B2 PdCu by r²SCAN => electron-phonon coupling strength λ 0.100, 300 K electron mean free path 34.44 nm
V6C3N2 (space group C2/m), on the lattice of Ti6C3N2 by r²SCAN => electron-phonon coupling strength λ 0.726, 300 K electron mean free path 2.312 nm
Heusler ScCu2In by PBEsol => electron-phonon coupling strength λ 0.288, 300 K electron mean free path 9.865 nm
IrRhZnGa (space group F-43m) by r²SCAN => electron-phonon coupling strength λ 0.111, 300 K electron mean free path 38.15 nm
Lu3SnC (space group Pm-3m), lattice parameters set to Sc3SnC values by r²SCAN => electron-phonon coupling strength λ 0.231, 300 K electron mean free path 9.265 nm
ordered Zr0.25Ti0.75Cu (space group P4mm), lattice parameters set to ZrTi3Au4 values by PBEsol (remark: doubtful) => electron-phonon coupling strength λ 0.388
Cu3Pt (space group Pmm2) by PBEsol => electron-phonon coupling strength λ 0.130, 300 K electron mean free path 28.07 nm
Pd (space group Fm-3m), +0.8% biaxial strain in the (110) plane by PBEsol => electron-phonon coupling strength λ 0.337, 300 K electron mean free path 7.520 nm
TaMoAs2 (space group Imm2), (100) in-plane biaxial strain of +2%, no out-of-plane cell relaxation by PBEsol => electron-phonon coupling strength λ 0.315, 300 K electron mean free path 7.011 nm
LaRhPdAu (space group Pmmm) by r²SCAN => electron-phonon coupling strength λ 0.210, 300 K electron mean free path 14.99 nm
ordered W0.375Mo0.625 (space group C2), lattice parameters set to Ta3Mo5 values by PBEsol => electron-phonon coupling strength λ 0.374, 300 K electron mean free path 12.89 nm
Ti6ZnSn (space group Pm-3), lattice parameters set to Ti6ZnGa values by PBEsol => electron-phonon coupling strength λ 0.544, 300 K electron mean free path 2.340 nm
TaAg2In (space group F-43m) by PBEsol (remark: doubtful: two programs disagree under PBEsol) => electron-phonon coupling strength λ 0.319
ZnAg3 (space group Pmmm) by r²SCAN => electron-phonon coupling strength λ 0.287, 300 K electron mean free path 21.89 nm
Mo2CuB2 (space group Immm) by r²SCAN => electron-phonon coupling strength λ 0.364, 300 K electron mean free path 7.238 nm
HfWGa (space group Imma) by r²SCAN => electron-phonon coupling strength λ 0.426, 300 K electron mean free path 4.973 nm
ordered Ta0.5Nb0.5W (space group Imm2) by r²SCAN => electron-phonon coupling strength λ 0.337, 300 K electron mean free path 11.76 nm
HfTiCN (space group Pmma) by r²SCAN => electron-phonon coupling strength λ 1.122, 300 K electron mean free path 2.425 nm
WAgNi4 (space group F-43m) by r²SCAN => electron-phonon coupling strength λ 0.563, 300 K electron mean free path 3.801 nm
Au7Sn (space group Fm-3m), lattice parameters set to Pt7Sn values by r²SCAN => electron-phonon coupling strength λ 0.302, 300 K electron mean free path 13.52 nm
La2CuAu (space group Amm2), lattice parameters set to La2PtAu values by PBEsol (remark: doubtful) => electron-phonon coupling strength λ 0.676
TiW6Ga (space group Amm2) by r²SCAN => electron-phonon coupling strength λ 0.914, 300 K electron mean free path 6.295 nm
MoVW2 (space group F-43m) by PBEsol => electron-phonon coupling strength λ 0.211, 300 K electron mean free path 20.23 nm
Ti2WSi6 (space group C222) by PBEsol => electron-phonon coupling strength λ 0.189, 300 K electron mean free path 16.74 nm